{"compound": "sapphire (Al2O3)", "system": "C-Y pair (C_Al–Y_Al), charge +1, C1 symmetry, local vibrational mode: the 2nd highest of 3", "method": "r²SCAN", "remark": "its lab check passed, but had no case like this", "change in harmonic wavenumber when the defect's carbon-12 atom is replaced by carbon-13 [cm⁻¹]": -41.2}
{"compound": "CdTe", "space_group": "F-43m", "system": "glide on (111) with slip vector 1/2[1-10], shuffle set, 3% compressive strain normal to the slip plane, including work against the constant normal stress", "method": "r²SCAN", "remark": "not checked against measurements", "unstable stacking fault energy γ_usf with in-plane relaxation also allowed [mJ/m²]": 351, "fractional slip displacement at the energy maximum, with lateral as well as normal relaxation": 0.5}
{"compound": "wurtzite-type AlN with lutetium substituted on 50% of the cation sites", "system": "fully relaxed, one Al24Lu24N48 SQS, lowest unconstrained polarization switching pathway found for 48 f.u.", "method": "r²SCAN", "remark": "not checked against measurements", "polarization switching barrier [meV per formula unit]": 44.3}
{"compound": "adsorbate-free Ge(100) with buckled Ge-Ge dimers in a p(2×2) arrangement", "system": "C atom (bonded to H, N and C; one of 2 alike) of intact adsorbed pyridine, adsorbate coverage of 0.78 per nm²", "method": "HSE06 ΔSCF on r²SCAN+rVV10 geometries", "remark": "not checked against measurements; less sure, as electrons probably drifted into a level that the hole pulls down", "core-level C 1s binding-energy shift (relative to C bonded to H, N and C in gaseous pyridine) [eV]": -0.59}
{"compound": "SiCl2N(CH3)2 adsorbed on Si-terminated IrSi(011) (axes b < a < c)", "method": "rev-vdW-DF2", "closest N(ads)–Si(surf) contact [Å]": 1.95, "closest Si(ads)–Ir(surf) contact [Å]": 2.29, "shortest Si(adsorbate)–Si(surface) bond length [Å]": 2.75, "C–N bond distance in the adsorbate [Å]": 1.49, "N–Si bond distance in the adsorbate [Å]": 1.91, "longest Si-Cl bond length in the adsorbate [Å]": 2.11}
{"compound": "layered hexagonal (held flat) Al0.67Sc0.33N with La on 8.33% of the cation sites", "system": "clamped to the wurtzite phase's (0001) plane at 0% biaxial strain, one quasi-random Al28Sc16La4N48 cell", "method": "r²SCAN+rVV10", "effective coordination number of nitrogen": 3.3, "mean bond length at N sites [Å]": 1.921}
{"compound": "single Cu adatom at a type-A step edge (square microfacet) of Pt(111)", "method": "transition-state theory on RPBE with PBEsol's prefactor", "remark": "the same calculation in r2SCAN+rVV10 missed its lab check on barriers; the prefactor is assumed, and may be tenfold off", "exchange-mediated step-descent rate per path, 25 °C [s⁻¹]": 1200, "exchange-mediated step-descent rate per path, 100 °C [s⁻¹]": 92000, "exchange-mediated step-descent rate per path, 250 °C [s⁻¹]": 1.2e+07, "exchange-mediated step-descent rate per path, 400 °C [s⁻¹]": 1.9e+08}
{"compound": "Cp/Si-terminated Mo3Si(110)", "system": "cell cross-section 2.03 nm^2", "method": "RPBE//rev-vdW-DF2", "remark": "not checked against measurements", "mean energy of formation per adsorbate from CH4(g) and H2(g) at 0.5 per nm² [eV]": 6.85, "mean energy of formation per adsorbate from CH4(g) and H2(g) at 1.5 per nm² [eV]": 6.72, "mean energy of formation per adsorbate from CH4(g) and H2(g) at 2.0 per nm² [eV]": 6.71, "mean energy of formation per adsorbate from CH4(g) and H2(g) at 2.5 per nm² [eV]": 6.81, "mean energy of formation per adsorbate from CH4(g) and H2(g) at 3.0 per nm² [eV]": 6.93, "mean energy of formation per adsorbate from CH4(g) and H2(g) at 3.4 per nm² [eV]": 7.07}
{"compound": "stack of MoS2, MoS2 and WS2 (bottom to top) in AbA BcB CbC stacking", "system": "stacking order: bottom → top, anions: uppercase, in-plane lattices: strained to match", "method": "r²SCAN+rVV10", "remark": "not checked against measurements", "layer-projected weight of the conduction band minimum (CBM) on layer 2 from the bottom [%]": 0.00, "layer-projected weight of the conduction band minimum (CBM) on layer 3 from the bottom [%]": 0.00}
{"compound": "mono-Cl-terminated Si(100)-(2×1) (one Cl bonded to each dimer atom)", "system": "etch step H(g) → H (on its neighbour Si), with the surface's Si-Si parted (the first reaction of H• near the Si-Si back bond of (*Si)2(*SiCl)SiCl), 1.18 nm^2 surface supercell", "method": "HSE06-D3(BJ)//r²SCAN+rVV10 with a ωB97M-V cluster correction", "remark": "not checked against measurements", "E_ads of the reactant prior to reaction (more negative = stronger binding) [eV]": -0.02, "ΔE from the separated reactants to the product [eV]": -0.91}
{"compound": "Zn segregated at the Σ5 (210)[001] symmetric tilt grain boundary in fcc Ir", "system": "1 solute atom per 0.83 nm²", "method": "r²SCAN", "remark": "only its sign was checked against measurements; the fracture surfaces are metastable", "free-surface minus interface segregation energy per solute atom (Rice-Wang, negative = embrittling), with the most stable site on either fracture surface [eV]": -1.19, "change in work of separation per unit area (solute at its most stable site on either fracture surface) [J/m^2]": -0.23}
{"compound": "amorphous In-Ga-Zn oxide (In:Ga:Zn = 4:1:1)", "system": "O atom (bonded to 2 In and 1 Ga; 3.62 Å from the defect) at interstitial H (charge -1; as H on metal; nearest metals Zn at 1.8 Å, In at 1.8 Å, In at 2.8 Å, Ga at 2.9 Å and In at 3.0 Å)", "method": "r²SCAN", "remark": "not checked against measurements; a learned potential made the glass; usually not the lowest form at this charge; without the cell's charged background, about 0.2 eV higher per unit of positive charge; with the core hole its sign may differ", "initial-state O 1s core-level shift (CLS) from the mean O binding energy in the defect-free film [eV]": 0.03, "O 1s binding energy shift without final-state effects, relative to the same atom in the absence of the defect [eV]": -0.04}